Computed values

HSE06 ΔSCF on r²SCAN+rVV10 geometries predicts that a surface O atom (bonded to H and 2 Zn; donating an H bond to O; 0.1 Å above the adsorbate-free surface's top heavy atom) beside intact adsorbed MeOH on hydroxylated wurtzite ZnO(0001) surface with 5.6 OH per nm² in bridge sites (coverage 0.92 per nm²) (remark: the slab has an unscreened polarization field; the slab's own field lowers the top's lines by roughly 0.2 eV against the substrate's; a bond of the surface opens) has a BE(O 1s) relative to E_vac of the surface prior to adsorption (single-line experimental calibration) of 533.86 eV and an O 1s BE shift from the substrate signal of 0.75 eV.

r²SCAN with HSE06 band edges gives chromium at an interstitial site in zinc-blende boron phosphide (remark: a lower state may be missing; less sure for a partly filled d or f shell) a donor level (+/0) above E_v of 0.76 eV and a donor level (+/0) below E_c of 1.21 eV.